compound, space group, system, functional, remark, result
the aqueous cleavage of the Si-N bond of SiF3-NHSiH3 (a cluster model of silicon nitride) by HF2⁻, -, "3 further explicit waters, etchant at 1 mol/L, associative path", ωB97M-V/SMD//B3LYP-D4, this method missed its lab check; the vibrations don't confirm a saddle, "relative electronic energy of TS1 (Si–F bond forming, separated reactants = 0) -32.6 kJ mol⁻¹"
hydroxylated anatase TiO₂ (001) facet with 4.7 singly coordinated OH groups per nm², -, "N atom (bonded to 2 C and Si, and to Ti of the surface) of intact adsorbed SiMe3(NMe2), surface coverage 0.78 nm⁻²", r2SCAN on r2SCAN+rVV10 geometries, "the real surface's full reconstruction is left out; at best metastable, as a reacted form is lower", Bader atomic charge q(N) in the electronic ground state -1.47 e; atoms-in-molecules (AIM) charge on N with the core vacancy present and its charge counted -1.31 e; Bader electrons gained by the adsorbate upon core-hole creation (overestimates the charge transfer) 0.19
gas-phase reaction WCp2H2 + HF → WCpH2F + CpH, -, -, r2SCAN-D4//PBE0-D3(BJ), not checked against measurements, enthalpy of reaction at 298 K 105.2 kJ mol⁻¹
"AlN(10-10), with one NH2 on each top Al and one H on each top N", -, "band of the N-H stretch of hydrogen-bonded NH2 bonded to Al (one mode per cell) at the reacting site after the step N-H* + HfCl4 → N-HfCl3* + HCl, 0.9 nm² cell", HSE06-D3(BJ), the product may have lower forms, avg. bond length (stretching bonds) 1.020 Å
gas-phase ion-pair formation e⁻ + SnMe3(CH2tBu) → SnMe3⁻ + CH2tBu⁺ (rearranged) + e⁻, -, -, PBE0-D3(BJ)//ωB97X-D3(BJ), not checked against measurements, thermochemical threshold at 0 K 7.71 eV
amorphous Al2O3 with 7.2 OH per nm², -, "reaction O-H* + Ru(EtCp)2 → O-Ru(EtCp)* + EtCpH (Ru(EtCp)2 = bis(ethylcyclopentadienyl)ruthenium), 1.11 nm² cell", r2SCAN+rVV10, one patch of a glass that a learned potential made; the slab has a lower form, ZPE contribution to the energy of the transition state measured from the separated reactants 0.01 eV
pair of neutral Cd and I atoms in vacuum, -, "lowest state found, E(AB) − E(A) − E(B)", scalar-relativistic ωB97M-V, not checked against measurements, pair potential V(r) at r = 2.4 Å -0.878 eV; pair potential V(r) at r = 2.6 Å -1.244 eV
bismuth diffusion in bulk face-centered cubic copper, -, -, DFT-r2SCAN, this method missed its lab check, "ΔE_sub of Bi relative to the most stable Bi state there 0.00 eV; relative energy of the substitutional Bi–vacancy pair on Cu sites, referenced to the most stable Bi state there 0.55 eV"
reaction Mo(PhMe)* → Mo(cyclo[C(CH2)CHCHCHCHCH])* + H* on Mo(110), -, -, rev-vdW-DF2, -, carbon-hydrogen distance in the activated complex (bond being broken) 1.50 Å; modulus of the imaginary harmonic frequency of the transition structure on a rigid slab 1096 1/cm; total net Bader charge of the adsorbed species in the TS geometry -1.29 e; ZPE difference between transition state and initial state -0.14 eV
the reaction CH* → C* + H* on Ni/Si-terminated NiSi(111) precovered with 7.8 Si per nm², -, 1.16 nm² cell, optB88-vdW//rev-vdW-DF2, the same calculation in rev-vdW-DF2 missed its lab check on clean surfaces' barriers, "ΔΔE_TS (covered − clean, each vs. gas phase) 0.06 eV"
baddeleyite-type hafnium(IV) oxide, -, "nitrogen–aluminum defect pair (N_O–Al_Hf), charge -1, spin 1/2, on the O site with 3 Hf at a mean 2.08 Å, about C1 symmetry, nucleus: Al with 5 O at 1.85 to 2.12 Å and 1 N at 1.99 Å, part of the defect, 1.99 Å from the atom with the most spin", PBEsol on HSE06 geometries, this charge is never the stable one; the isotropic part lacks core polarization, isotropic ²⁷Al HFCC -33.0 MHz; axial hyperfine coupling constant b of ²⁷Al with A∥ = a + 2b 0.67 MHz
"Al:HfO₂ (polar Pca2_1, 12.5% cation substitution, dopants clustered on adjacent sites, compensating vacancies on 3.12% of O sites)", -, "mechanically free Hf₂₈Al₄O₆₂ cell, single-domain switching, spacer layers turning polar and polar layers nonpolar", r2SCAN+rVV10, -, "mean anion displacement between the two polarization states, relative to the cations 0.471 Å; path-averaged Z* per anion -1.95 e"
pair of neutral W and Pb atoms in vacuum, -, "lowest state found, E(AB) − E(A) − E(B)", scalar-relativistic PBE0, "not checked against measurements; lacks spin-orbit coupling, which matters here", pair potential V(r) at r = 1.2 Å 146.9 eV; pair potential V(r) at r = 1.3 Å 97.35 eV; pair potential V(r) at r = 1.4 Å 64.79 eV; pair potential V(r) at r = 1.5 Å 42.82 eV; pair potential V(r) at r = 1.6 Å 28.05 eV; pair potential V(r) at r = 1.8 Å 11.25 eV
zinc-blende boron nitride, -, "interstitial nickel, within the relaxation time approximation at 300 K, 1 × 10^20 defects per cm^3, each with charge +2 and 2 unpaired electrons, no scattering by free carriers", HSE06 (partly with r2SCAN force constants) + T-matrix and Boltzmann transport, the same calculation in r2SCAN missed its lab check on dopants that give free carriers; the defect's scattering is probably a little low; leaves out scattering by the defect's spin or reorientation, frequency at which the cumulative κL reaches 50% of its total 5.2 THz; phonon mean free path Λ corresponding to a normalized cumulative thermal conductivity of 50% 320 nm
first transition structure in the reaction where the HF₂⁻ anion cleaves the Si–N bond of Si(NH₂)F₂–NHSiH₃ (a molecular model of silicon nitride) in water, -, "3 further explicit waters, etchant at 1 mol/L, associative path; at this point: Si-F forms and H transfer", ωB97M-V/SMD//B3LYP-D4, -, Wiberg index of the scissile Si–N bond to the leaving group 0.81; net atomic charge of the silicon centre from intrinsic atomic orbitals 1.94 e; IAO partial charge of the leaving nitrogen atom -1.20 e; Si-F WBO (bond being formed) 0.14
amorphous InGaZnO4 (cooled at 270 K/ps), -, "O atom (bonded to 2 In and 1 Ga at 1.84 to 2.19 Å), defect-free, quenched sample 3", LAK on r2SCAN geometries, such values missed their lab check; a learned potential made the glass, oxygen-17 quadrupolar coupling C_Q 3.86 MHz
reaction of adsorbed MoCl₄ with adsorbed Si to form adsorbed MoCl₃ and adsorbed SiCl on the Si-terminated (112) surface of MoSi₂ in the tetragonal structure, -, -, rev-vdW-DF2, this method puts whole depositions too far uphill; the surface itself rearranges, "reaction energy E_rxn, non-interacting separate adsorbates -1.53 eV"
3C-carborundum, F4̄3m, "selenium atom occupying a carbon lattice site, defects of charge +2, ignoring scattering from mobile carriers", HSE06 (partly with r2SCAN force constants) + T-matrix and Boltzmann transport, the same calculation in r2SCAN missed its lab check on dopants that give free carriers; the defect's scattering is probably a little low; may not be converged in the phonon mesh, defect density required to reduce the lattice thermal conductivity by 10% at 300 K 2.3e+18 cm^-3; defect density required to reduce the lattice thermal conductivity by 50% at 300 K 5.4e+19 cm^-3
InAs (F-43m) with Bi on 3.12% of the As sites (5.6×10²⁰ cm⁻³), -, "periodic array of neutral dopants, at the undoped r2SCAN+rVV10 lattice, no spin-orbit coupling", TASK on r2SCAN geometries, not checked against measurements, "doping-induced valence band edge shift (aligned at the host cores) 0.073 eV; unfolded spectral weight of the valence band maximum 95 %; bismuth character of the valence band edge 7.1 %; ΔE_CBM (doped minus undoped, host cores aligned) 0.016 eV; Bloch character retained by the conduction band edge 99 %; percentage contribution of bismuth to the conduction band minimum (CBM) 1.2 %"
"iPrOH adsorbed on Si(100)-(2×1), with one NH2 and one H on each dimer, and every NH2 on the same side of the row", -, "coverage 0.85 per nm², intact", rev-vdW-DF2//r2SCAN+rVV10, not checked against measurements, adsorbate binding energy Eb (more negative = stronger binding) -0.65 eV
the gas-phase reaction AlH(N(CH3)2)2 → Al(N(CH3)2)2 + H, -, -, RPBE//PBE0-D3(BJ), not checked against measurements, enthalpy of reaction at 298 K 332.7 kJ mol⁻¹
the gas-phase ion-pair formation e⁻ + HfF2(NMe2) → HfF(NMe2)⁺ + F⁻ + e⁻, -, -, PBE0-D3(BJ)//ωB97X-D3(BJ), not checked against measurements, thermochemical threshold at 0 K 9.89 eV
pristine (0001) facet of Co, -, "ordered monolayer of the phosphonic acid C2H7O3P (R-PO(OH)2 → RPO3H* + ½ H2, R = ethyl), 3.81 molecules/nm², 1 per cell", optB88-vdW on rev-vdW-DF2 geometries, not checked against measurements; uncertain by about 0.2 μB, m_spin(coated FM slab) − m_spin(uncoated FM slab) 0.0 μB per molecule
β-Si3N4, P63/m, "O on N's site next to a vacancy of N, charge -1, spin 1/2, on the N site with 3 Si at a mean 1.73 Å and the N site with 3 Si at a mean 1.74 Å, about Cs symmetry, nucleus: N with 3 Si at 1.72 to 1.74 Å, 3.77 Å from the atom with the most spin, mean of 2 alike", r2SCAN on HSE06 geometries, in a test radical the isotropic part was over 25% off the all-electron value, ¹⁴N Fermi contact hyperfine constant 2.49 MHz; b(¹⁴N) in A∥ = a + 2b 0.64 MHz